Calculated properties

CoCp(CO)2 adsorbed on Si-terminated CoSi2(111) precovered with 6.1 I per nm² (1.49 nm² surface supercell) was studied in r²SCAN+rVV10//rev-vdW-DF2 (remark: the search may have missed a lower arrangement of the layer; a rough estimate, and no saddle; the path's top lies elsewhere), where its energy to press the molecule through the layer, relative to the gas equals 0.09 eV.
Within r²SCAN+rVV10//rev-vdW-DF2, Rh(CH2CHCH2)(CO)2 adsorbed on Si-terminated MnP-type RhSi(011) (axes b < a < c) precovered with 7.6 CH3 per nm² (1.58 nm² surface supercell) (remark: the search may have missed a lower arrangement of the layer; a rough estimate, and no saddle; the path's top lies elsewhere) is found to have an energy to press the molecule through the layer, relative to the gas of 0.38 eV.
Within RPBE//rev-vdW-DF2, N(CH$_3$)$_2$-precovered (3.9 nm⁻²), Si-terminated NbSi$_2$(10-12) with adsorbed Si$_2$H$_6$ (1.53 nm² surface supercell) (remark: a rough estimate, and no saddle) is found to have an energy to press the molecule through the layer, relative to the gas of 1.28 eV.
MoOCl4 adsorbed on Mo(110) precovered with 10.7 CO per nm² (1.12 nm² cell) was studied in optB88-vdW//rev-vdW-DF2 (remark: a rough estimate, and no saddle; the path's top lies elsewhere), where its energy to press the molecule through the layer, relative to the gas equals 0.50 eV.
Within rev-vdW-DF2, CH$_3$CH(CH$_3$)O-precovered (3.6 nm⁻²), Al-terminated Al$_3$Ti(110) with adsorbed Al(CH$_3$)$_3$ (1.4 nm² surface supercell) (remark: a rough estimate, and no saddle) is found to have an energy to press the molecule through the layer, relative to the gas of 0.19 eV.
Within RPBE//rev-vdW-DF2, Al(C2H5)3 adsorbed on Al-terminated θ-CuAl2(001) precovered with 8.2 Cl per nm² (1.46 nm² cell) (remark: a rough estimate, and no saddle) is found to have an energy to press the molecule through the layer, relative to the gas of 1.20 eV.
SiH3N(CH3)2 adsorbed on Si-terminated C54-TiSi2(111) precovered with 3.9 (Cp) per nm² (1.82 nm² surface supercell) was studied in RPBE//rev-vdW-DF2 (remark: the layer has a lower arrangement that the search missed; a rough estimate, and no saddle; the path's top lies elsewhere), where its energy to press the molecule through the layer, relative to the gas equals 3.06 eV.
Within optB88-vdW//rev-vdW-DF2, adsorbed WOCl$_4$ on tetragonal WSi$_2$(112) (Si termination, 12.1 O/nm² preadsorbed) (1.24 nm² surface supercell) (remark: may include a further rebuilding of the surface; a rough estimate, and no saddle) is found to have an energy to press the molecule through the layer, relative to the gas of 1.55 eV.
Within RPBE//rev-vdW-DF2, SiH2Cl2 adsorbed on Si-terminated TaSi2(10-12) precovered with 3.9 N(CH3)2 per nm² (1.53 nm² cell) (remark: a rough estimate, and no saddle) is found to have an energy to press the molecule through the layer, relative to the gas of 2.06 eV.
Within r²SCAN+rVV10//rev-vdW-DF2, H$_2$ adsorbed on Rh(111) already carrying 7.9 NH adsorbates per square nanometre (1.01 nm² surface supercell) (remark: the slab's lower magnetic state isn't used; a rough estimate, and no saddle) is found to have an energy to press the molecule through the layer, relative to the gas of 0.15 eV.
Ni(CH$_2$CHCH$_2$)$_2$ on nickel-terminated δ-Ni$_2$Si(100) (axes b < a < c) with a pre-existing CH$_3$ coverage of 6.7 per nm² (1.05 nm² surface supercell) was studied in RPBE//rev-vdW-DF2 (remark: a rough estimate, and no saddle; the path's top lies elsewhere), where its energy to press the molecule through the layer, relative to the gas equals 3.02 eV.
SiH3CH3 adsorbed on Ni/Si-terminated NiSi(111) precovered with 1.9 acac per nm² (1.54 nm² cell, acac: acetylacetonate) was studied in RPBE//rev-vdW-DF2 (remark: a rough estimate, and no saddle; the path's top lies elsewhere), where its energy to press the molecule through the layer, relative to the gas equals 1.49 eV.